tetragonal PtTaV2 (P42/mmc) by r2SCAN meta-GGA => sizes of spin moments (with spin-orbit coupling, V) 1.08 μB
trigonal GaNiO6Te (P-31c) by r2SCAN+U => sizes of spin moments (with spin-orbit coupling, Ni) 1.77 μB
orthorhombic FrGdPo3Zn (Cmcm) by r2SCAN+rVV10 => sizes of spin moments (with spin-orbit coupling, Gd) 7.00 μB
trigonal Ba3In2O9Pu (P-3m1) by r2SCAN meta-GGA => sizes of spin moments (with spin-orbit coupling, Pu) 1.86 μB
monoclinic AcCe5N6 (C2/m) by r2SCAN meta-GGA => sizes of spin moments (with spin-orbit coupling, Ce) 0.58 μB, net spin moment (with spin-orbit coupling) 3.46 μB per formula unit
orthorhombic GdGeIr (Pnma) by r2SCAN meta-GGA => sizes of spin moments (with spin-orbit coupling, Gd) 7.04 μB
trigonal Au2Pd7 (P-31m) by r2SCAN meta-GGA => sizes of spin moments (with spin-orbit coupling, Pd) 0.25 μB, net spin moment (with spin-orbit coupling) 1.72 μB per formula unit
tetragonal MnO4Pb2 (P-421c) by r2SCAN+U => sizes of spin moments (with spin-orbit coupling, Mn) 2.61 μB
trigonal CaINiO6 (P312) by r2SCAN meta-GGA => sizes of spin moments (with spin-orbit coupling, Ni) 0.85 μB, net spin moment (with spin-orbit coupling) 1.00 μB per formula unit
orthorhombic MnPd5Pt2 (Pbam) by r2SCAN meta-GGA => sizes of spin moments (with spin-orbit coupling, Mn) 4.13 μB
triclinic F4I2Pu (P-1) by r2SCAN+rVV10 => sizes of spin moments (with spin-orbit coupling, Pu) 3.67 μB, net spin moment (with spin-orbit coupling) 4.12 μB per formula unit
monoclinic CrMo5W2 (P2/m) by r2SCAN meta-GGA => sizes of spin moments (with spin-orbit coupling, W) 0.17 μB
trigonal AcCs3Np2O9 (P-3m1) by r2SCAN meta-GGA => sizes of spin moments (with spin-orbit coupling, Np) 0.98 μB
rhombohedral NpS8Tl3U3 (R-3m) by r2SCAN+rVV10 => sizes of spin moments (with spin-orbit coupling, U) 2.20 μB, sizes of spin moments (with spin-orbit coupling, Np) 3.40 μB, net spin moment (with spin-orbit coupling) 11.51 μB per formula unit
CoIr3 (P63/mmc) by r2SCAN meta-GGA => sizes of spin moments (with spin-orbit coupling, Co) 2.14 μB, sizes of spin moments (with spin-orbit coupling, Ir) 0.48 μB, net spin moment (with spin-orbit coupling) 3.44 μB per formula unit
Gd3IO8 (Cmcm) by r2SCAN meta-GGA => sizes of spin moments (with spin-orbit coupling, Gd) 6.83 μB
orthorhombic CuPtRuTi (Pmmm) by r2SCAN meta-GGA => sizes of spin moments (with spin-orbit coupling, Ru) 0.44 μB, net spin moment (with spin-orbit coupling) 0.47 μB per formula unit
hexagonal Ba3IrLuO9Ru (P63mc) by r2SCAN meta-GGA => sizes of spin moments (with spin-orbit coupling, Ru) 1.17 μB
tetragonal F5K3NpO2 (I41/amd) by r2SCAN+U => sizes of spin moments (with spin-orbit coupling, Np) 0.72 μB, net spin moment (with spin-orbit coupling) 0.91 μB per formula unit
trigonal AcMgO6Os (P312) by r2SCAN meta-GGA => sizes of spin moments (with spin-orbit coupling, Os) 0.38 μB
tetragonal Ba2O6PuU (I4/m) by r2SCAN+U => sizes of spin moments (with spin-orbit coupling, U) 0.87 μB, sizes of spin moments (with spin-orbit coupling, Pu) 4.15 μB
K2Au2UTe4 (C2/m) by r2SCAN+rVV10 => sizes of spin moments (with spin-orbit coupling, U) 2.07 μB
tetragonal Os2PuSi2 (I4/mmm) by r2SCAN meta-GGA => sizes of spin moments (with spin-orbit coupling, Pu) 4.70 μB, net spin moment (with spin-orbit coupling) 5.15 μB per formula unit
orthorhombic RuTa14Ti (Cmmm) by r2SCAN meta-GGA => sizes of spin moments (with spin-orbit coupling, Ti) 0.53 μB, net spin moment (with spin-orbit coupling) 1.11 μB per formula unit